[r²SCAN] brannerite-type zinc metavanadate (C2/m): electron Fröhlich parameter α_e = 3.47, E_b (electron polaron) = 223 meV, electron effective mass including polaronic renormalisation = 6.2 m0, Fröhlich coupling constant α for holes = 2.61, stabilisation energy of the hole polaron = 173 meV, hole-polaron mass m_pol = 2.7 m0
[r2SCAN+rVV10 and r2SCAN] Rb2SeCl6 (Fm-3m): electron Fröhlich parameter α_e = 2.60, E_b (electron polaron) = 65 meV, electron effective mass including polaronic renormalisation = 0.88 m0, effective longitudinal optical phonon frequency = 24 meV
[r²SCAN] Y₂CrO₆ (I4̄2m): electron Fröhlich parameter α_e = 3.47, E_b (electron polaron) = 212 meV, electron effective mass including polaronic renormalisation = 3.7 m0, Fröhlich coupling constant α for holes = 5.04, stabilisation energy of the hole polaron = 318 meV, effective longitudinal optical phonon frequency = 58 meV
[r²SCAN] SbB₃O₆ (C2): electron Fröhlich parameter α_e = 2.75, E_b (electron polaron) = 197 meV, electron effective mass including polaronic renormalisation = 1.6 m0, Fröhlich coupling constant α for holes = 5.31, stabilisation energy of the hole polaron = 389 meV, effective longitudinal optical phonon frequency = 69 meV
[r2SCAN+rVV10 and r2SCAN] Ba6BiP3 (P21/m): electron Fröhlich parameter α_e = 1.29, E_b (electron polaron) = 29 meV, electron effective mass including polaronic renormalisation = 0.66 m0, Fröhlich coupling constant α for holes = 1.42, stabilisation energy of the hole polaron = 32 meV, hole-polaron mass m_pol = 0.65 m0
[r²SCAN] AuIrS2 (R-3m): electron Fröhlich parameter α_e = 0.049, E_b (electron polaron) = 0.67 meV, electron effective mass including polaronic renormalisation = 0.39 m0, Fröhlich coupling constant α for holes = 0.067, stabilisation energy of the hole polaron = 0.89 meV, hole-polaron mass m_pol = 0.62 m0
[r²SCAN] MgZnF₄ (Pnc2): electron Fröhlich parameter α_e = 3.47, E_b (electron polaron) = 207 meV, electron effective mass including polaronic renormalisation = 1.1 m0, Fröhlich coupling constant α for holes = 9.18, effective longitudinal optical phonon frequency = 57 meV
[r²SCAN] Ca₂YSbO₆ (R3): electron Fröhlich parameter α_e = 2.02, E_b (electron polaron) = 143 meV, electron effective mass including polaronic renormalisation = 0.73 m0, Fröhlich coupling constant α for holes = 6.15, effective longitudinal optical phonon frequency = 69 meV
[r²SCAN] Sr₅(BO₃)₃F (Pnma): electron Fröhlich parameter α_e = 3.22, E_b (electron polaron) = 164 meV, electron effective mass including polaronic renormalisation = 1.1 m0, Fröhlich coupling constant α for holes = 18.5, effective longitudinal optical phonon frequency = 49 meV
[r2SCAN+rVV10 and r2SCAN] WMo₂Se₆ (P6̄m2): electron Fröhlich parameter α_e = 0.024, E_b (electron polaron) = 0.84 meV, electron effective mass including polaronic renormalisation = 0.61 m0, effective longitudinal optical phonon frequency = 35 meV
[r2SCAN+rVV10 and r2SCAN] InSb₂S₄Cl (C2/m): electron Fröhlich parameter α_e = 1.33, E_b (electron polaron) = 34 meV, electron effective mass including polaronic renormalisation = 0.48 m0, Fröhlich coupling constant α for holes = 2.02, stabilisation energy of the hole polaron = 52 meV, hole-polaron mass m_pol = 1.3 m0
[r²SCAN] KSn₄(PO₄)₃ (R3c): electron Fröhlich parameter α_e = 3.55, E_b (electron polaron) = 197 meV, electron effective mass including polaronic renormalisation = 4.0 m0, Fröhlich coupling constant α for holes = 5.09, stabilisation energy of the hole polaron = 288 meV, effective longitudinal optical phonon frequency = 53 meV